Simulation summary

## antiparallel bilayer of boron phosphide on MoS2 midway between AbA Ba and AbA Cb stacking, bottom-up stacking notation, uppercase anions, strained into a commensurate 1×1 cell
rev-vdW-DF2 results
remark: not checked against measurements; sensitive to the choice of valence shells
energy relative to AbA Ba stacking: -5.45 meV per unit cell
interlayer spacing between the facing atomic planes: 3.406 Å